monoclinic HfO2, substitutional scandium on the hafnium site (ScHf), charge 0, spin 1/2, about C1 symmetry, nucleus: Sc with 7 O at 2.05 to 2.33 Å, part of the defect, 2.19 Å from the atom with the most spin
functional: PBEsol on HSE06 geometries
remark: transition-metal guests' couplings missed their lab check; a lower, rearranged state exists
isotropic ⁴⁵Sc hyperfine coupling constant A_iso: -8.13 MHz
b(⁴⁵Sc) (where A∥ = a + 2b): -0.23 MHz

a shorted capacitor of tetragonal (P4mm) PbTiO3 (001) between Pt(001) electrodes, 17 cation planes thick, ending in PbO, fcc Pt strained to fit the film, abrupt single-domain model, with Ca in place of all the outermost cations at its top interface
functional: PBEsol on r²SCAN+rVV10 geometries
remark: not checked against measurements; carriers spilled into the film in r2SCAN+rVV10, so barriers and fields reflect a pinned band edge, not the interface; such voltages were far off in lab checks, mostly with the wrong sign
built-in potential Vbi (n-type Schottky barrier at the top electrode minus that at the bottom, at D = 0): -0.57 V

α-cristobalite SiO2(101) slab terminated by 4.9 single Si–OH groups per nm² of surface, etch step (*O)2GeF2 + H2O(g) → (*O)GeF2(OH) + *OH (H2O breaking the Ge-O back bond; once the site has reacted with 1 HF; Ge in place of the reacting Si atom), 1.63 nm² surface cell
functional: transition-state theory on rev-vdW-DF2//r²SCAN+rVV10
remark: r2SCAN+rVV10 missed its lab check on barriers
log₁₀ of the barrier-crossing rate (s⁻¹ per free site) from the gas phase at 25 °C and 1 Torr: -0.4
log₁₀ of the barrier-crossing rate (s⁻¹ per free site) from the gas phase at 250 °C and 1 Torr: 0.2
log₁₀ of the barrier-crossing rate (s⁻¹ per free site) from the gas phase at 600 °C and 1 Torr: 0.7
log10 of the rate constant in s⁻¹ for reaction from the adsorbed state at 25 °C: 4.2
log10 of the rate constant in s⁻¹ for reaction from the adsorbed state at 250 °C: 7.8
log10 of the rate constant in s⁻¹ for reaction from the adsorbed state at 600 °C: 9.7

gas-phase dissociation BMe2(NEt2) → BMe(NEt2) + CH3
functional: PBE0-D3(BJ)//ωB97X-D3(BJ)
remark: not checked against measurements
bond dissociation energy (BDE) at 0 K: 4.22 eV

amorphous In-Ga-Zn oxide (In:Ga:Zn = 1:1:4), O atom (bonded to 2 Ga and 1 Zn; 3.11 Å from the defect) at interstitial H (charge -1; as H on metal; nearest metals Zn at 1.6 Å, Zn at 1.8 Å, In at 2.9 Å, Zn at 3.0 Å and In at 3.3 Å)
functional: LAK on r²SCAN geometries
remark: such values missed their lab check; a learned potential made the glass; usually not the lowest form at this charge
¹⁷O quadrupolar coupling constant C_Q: 4.54 MHz

wurtzite AlN with Y on 16.7% of the cation sites, with the dopants filling adjacent basal planes in turn, stress-free, Al40Y8N48 cell
functional: LDA
remark: the same calculation in r2SCAN+rVV10 missed its lab check
ion-clamped dielectric constant perpendicular to c: 5.33
ε∞ parallel to c: 5.16

the reaction Al(dmap)* → Al* + dmap* on Ni(111), dmap: 1-dimethylamino-2-propoxide
functional: optB88-vdW//rev-vdW-DF2
remark: this method puts whole depositions too far uphill
reaction energy with each species adsorbed separately: 1.18 eV

pristine Ru(0001), Si atom (in C3H7Cl2Si; bonded to C and 2 Cl, and to Ru of the surface) of reacted Si(nPr)Cl3 (split into C3H7Cl2Si (on Ru) and Cl (on Ru)), θ = 0.99 nm⁻²
functional: r²SCAN ΔSCF on r²SCAN+rVV10 geometries
remark: its lab check passed, but had no case like this; other products may be lower
binding energy of the Si 2p3/2 photoemission line (zero at the Fermi level, calibrated using one measured line): 100.78 eV

the gas-phase dissociation InCl(OH2)⁺ → In(OH2)⁺ + Cl
functional: ωB97M-V//ωB97X-D3(BJ)
remark: not checked against measurements
ΔE_diss(0 K): 1.09 eV

amorphous InGaZnO_x (In/Ga/Zn molar ratio 4/2/3), O atom (bonded to 2 In and 1 Ga; 3.65 Å from the defect) at interstitial H (charge -1; as a hydroxyl; nearest metals Ga at 2.2 Å, Zn at 2.2 Å, Ga at 2.5 Å, Zn at 2.6 Å and In at 3.1 Å)
functional: r2SCAN
remark: not checked against measurements; a learned potential made the glass; metals trap two of the electrons, and in HSE06 such forms are almost never as stable as charge +1; includes a lasting rearrangement of the glass; without the cell's charged background, about 0.2 eV higher per unit of positive charge; with the core hole its sign may differ
ΔEB(O 1s, initial state) with respect to the pristine-film O average: 0.00 eV
O 1s binding energy shift without final-state effects, relative to the same atom in the absence of the defect: -0.36 eV

the gas-phase dissociation PF3 → PF2 + F
functional: PBE0-D3(BJ)//ωB97X-D3(BJ)
remark: not checked against measurements
bond dissociation energy (BDE) at 0 K: 5.42 eV

single Cu adatom on Cu(110) under 1.5% biaxial tensile strain
functional: PBEsol
remark: the same calculation in r2SCAN+rVV10 missed its lab check on metal adatoms
adsorption energy relative to the free atom (negative = bound): -3.714 eV

reaction Al(CH3CH(CH2)CH3)2(acac)* → Al(CH3CH(CH2)CH3)2* + acac* on Al-terminated RuAl(100), acac: acetylacetonate
functional: r²SCAN+rVV10//rev-vdW-DF2
remark: the same calculation in rev-vdW-DF2 missed its lab check; a lower path, on which other bonds change too, may exist; a much lower path may exist; no saddle, and the path may rise further
maximum energy along the proposed reaction path, relative to the adsorbed reactant: 2.97 eV
Ea,app along the proposed path (gas-phase reactant as reference): 0.06 eV

amorphous Al2O3 surface with an OH density of 7.2 nm⁻², reaction O-H* + MoCl5 → O-MoCl4* + HCl at a full inhibitor layer of hexanethiol (bound by HexSH + OH* → C6H13S* + H2O; 4.5 per nm²), 1.11 nm² supercell
functional: HSE06-D3(BJ)//r²SCAN+rVV10
remark: not checked against measurements; from a constrained structure, not a true saddle; one patch of a glass that a learned potential made; the slab has a lower form
transition-state energy relative to the separated reactants: 1.58 eV
transition-state energy difference between the inhibited and uninhibited surfaces (inhibited − uninhibited, each at its best site): 3.02 eV

polar orthorhombic (Pca21) ZrO2 with Ce on 6.25% of the cation sites, stress-free, one Zr30Ce2O64 SQS, homogeneous ferroelectric reversal along the tetragonal-mediated path
functional: r²SCAN+rVV10
volume per cation site at the transition state: 34.41 Å^3
computed energy gap (at the transition state): 2.58 eV

the aqueous cleavage of the Si-O bond of Si(OH)3-OSiH3 (a cluster model of SiO2) by HF with HCl, 3 further explicit waters, etchant at 1 mol/L, its parts already together, associative path
functional: ωB97M-V/SMD//B3LYP-D4
remark: this method missed its lab check
Eel(product complex) − Eel(separated reactants): -68.9 kJ/mol